Zn2GeSiN4 (Pc, monoclinic)
functional: HSE06@PBE
calculated smallest direct gap: 4.249 eV

ordered LiMg0.5Cd0.5 (P6_3/mmc, hexagonal)
functional: PBE
density of states within about 0.2 eV of the Fermi level: 0.465 states/eV per atom

AlNiRu2 (Fm-3m, cubic), P = 8 GPa
functional: PBEsol
lattice constant a: 5.803 Å
density: 9.784 g/cm³
mean distance to the nearest neighbour: 2.513 Å
shortest distance from Ni to its first shell of neighbours: 2.513 Å
longest distance from Ni to its first shell of neighbours: 2.513 Å
change in volume: -2.979 %

Al2GaInO6 (Cm, monoclinic)
functional: MACE-MPA-0 (machine-learned potential)
lowest optical phonon at the zone centre (negative if imaginary): 106.0 cm⁻¹